gas-phase RhF(CO)₂ fragmentation yielding RhF(CO) and CO by r2SCAN-D4//ωB97X-D3(BJ) (remark: not checked against measurements; a ground state's spin is unsure) => bond cleavage energy at 0 K 2.19 eV
gas-phase dissociation AlHMe → AlH + CH3 by CCSD(T)//ωB97X-D3(BJ) (remark: not checked against measurements) => bond cleavage energy at 0 K 1.91 eV
dissociation of TaO₂ into TaO and O in the gas phase by r2SCAN-D4//ωB97X-D3(BJ) (remark: not checked against measurements) => bond cleavage energy at 0 K 7.11 eV
the gas-phase dissociation Ti(NMe2) → Ti + NMe2 by CCSD(T)//ωB97X-D3(BJ) (remark: not checked against measurements; a ground state's spin is unsure) => bond cleavage energy at 0 K 2.82 eV